DFT results

When a neutral As vacancy defect ($\mathrm{v_{As}}$) in Na$_2$ThAs$_2$ (P-3m1) (45 atoms per supercell) is calculated with HSE06, the calculated maximum bandgap in the neighbourhood of the Fermi energy is 0.815 eV and the calculated energy separation between the highest filled and lowest empty states is 0.000 eV. We ran vdW-DF3-opt2 on Ba incorporated on the K sublattice ($\mathrm{Ba_{K}}$) in CsKCdPb (Ama2) (12.5% Ba-doped) and found that its calculated maximum bandgap in the neighbourhood of the Fermi energy is 0.256 eV and its calculated energy separation between the highest filled and lowest empty states is 0.000 eV.